DFT results

r2SCAN gives orthorhombic La2Pd5Al3 intermetallic in Ibam, orthorhombic a maximum ρλ over the transport axes of 22.3 ×10⁻¹⁶ Ω m². r2SCAN predicts that Ca2Au6In in P-3m1 has a maximum ρλ over the transport axes of 29.4 ×10⁻¹⁶ Ω m². r2SCAN gives tetragonal palladium arsenide (Pd6As) in P4/mmm, tetragonal a maximum ρλ over the transport axes of 12.9 ×10⁻¹⁶ Ω m². r2SCAN gives orthorhombic Ru2AuAl3 intermetallic in Cmmm, orthorhombic a maximum ρλ over the transport axes of 25.5 ×10⁻¹⁶ Ω m². r2SCAN+rVV10 gives rhombohedral calcium iridium silicide (Ca2IrSi) in R3m, rhombohedral a maximum ρλ over the transport axes of 26.8 ×10⁻¹⁶ Ω m². r2SCAN predicts that hexagonal vanadium gallium carbide (V3GaC2) in P63/mmc, hexagonal has a maximum ρλ over the transport axes of 33.5 ×10⁻¹⁶ Ω m². r2SCAN gives orthorhombic LaSc2NiIr2Sn3 in Amm2, orthorhombic a maximum ρλ over the transport axes of 45.2 ×10⁻¹⁶ Ω m². r2SCAN predicts that orthorhombic Sc6Ir2Ga intermetallic in Immm, orthorhombic has a maximum ρλ over the transport axes of 46.5 ×10⁻¹⁶ Ω m². r2SCAN gives tetragonal MoPd12Al3 intermetallic in P4/mmm, tetragonal a maximum ρλ over the transport axes of 32.2 ×10⁻¹⁶ Ω m² and a transport spin polarization of 1 %. r2SCAN gives tetragonal ZrTi2Co intermetallic in P4/mmm, tetragonal a maximum ρλ over the transport axes of 12.9 ×10⁻¹⁶ Ω m² and a transport spin polarization of -8 %. r2SCAN predicts that orthorhombic barium palladium arsenide (BaPd5As3) in Cmcm, orthorhombic has a maximum ρλ over the transport axes of 45.0 ×10⁻¹⁶ Ω m². r2SCAN predicts that monoclinic barium palladium platinum antimonide (Ba2Pd6PtSb) in C2/m, monoclinic has a maximum ρλ over the transport axes of 32.0 ×10⁻¹⁶ Ω m².